Calculated properties

The (110) surface of WRh [P4/mmm] (7.7 Å film) was studied in WC, where its mean density of states in a window of roughly ±0.2 eV centred on E_F equals 1.062 states/eV per atom.

A neutral As vacancy in tetragonal AlZr4As [P4/mcc, tetragonal] (24-atom simulation cell) was studied in v2-sregTM, where its mean density of states in a window of roughly ±0.4 eV centred on E_F equals 0.847 states/eV per atom.

tetragonal LaCa4Se5 [I4/mmm, tetragonal] was studied in PET-OMat-S (machine-learned potential) (remark: without LO-TO splitting), where its maximum zone-center phonon frequency (no LO-TO splitting) equals 205 cm-1.

Within r2SCAN meta-GGA, In2TiF6 [C2/m] (remark: doubtful: it relaxed to a cell whose proportions differ from the given one's by over 8%) is found to have a conduction-band effective mass of 2.04 m₀.

A (001) slab of monoclinic Ni3Si4 [C2/m, monoclinic] (17.9 Å thin film) was studied in GGA-PBEsol, where its mean density of states in a window of roughly ±0.2 eV centred on E_F equals 0.312 states/eV per atom.

Within GGA-PBEsol, an Ag atom occupying a Cu lattice site in monoclinic Cu2PtCo2 [C2/m, monoclinic] (1 in every 14 substituted) is found to have a mean density of states in a window of roughly ±0.4 eV centred on E_F of 0.910 states/eV per atom, a spin polarization near the Fermi level of -53.83 %, a total spin moment m_s of the cell of 24.01 μ_B and a maximum local spin moment of 1.701 μ_B.

Within DFT-LDA, a neutral Sc vacancy (site 2 of 2) in monoclinic Ag3PdSc3O8 [C2/m, monoclinic] (30-atom cell, chemical potentials of the pure elements) (remark: doubtful: it includes the strain energy of another functional's geometry) is found to have an E_f of 13.00 eV.

Na10LiCuAs4 [P2/m] was studied in GGA-PBEsol, where its average distance from Cu to its 2 nearest neighbors equals 2.299 Å and its average distance from Li to its 2 nearest neighbors equals 2.383 Å.

Within HSE06 hybrid DFT, the (110) surface of Zr4RuRh [P4/mmm] (4.6 Å film) is found to have a calculated band gap E_g of 0.00 eV.

A neutral Mg-on-Y antisite in trigonal ZnCuIrY3Mg3 [P3, trigonal] (27-atom simulation cell) was studied in r2SCAN meta-GGA, where its avg. 1NN radial relaxation around the defect (+ outward, − inward) equals -0.039 Å and its maximum host-atom displacement Δr_max equals 0.124 Å.

Within r2SCAN meta-GGA, a (10-10) slab of rhombohedral CuAg3 [R-3m, rhombohedral] (8.1 Å thin film) is found to have a vacuum work function of 4.30 eV.

Within r2SCAN meta-GGA, a (110) slab of monoclinic Ru2Y4Mg3 [P2/m, monoclinic] (10.2 Å thin film) is found to have a mean density of states in a window of roughly ±0.2 eV centred on E_F of 0.731 states/eV per atom.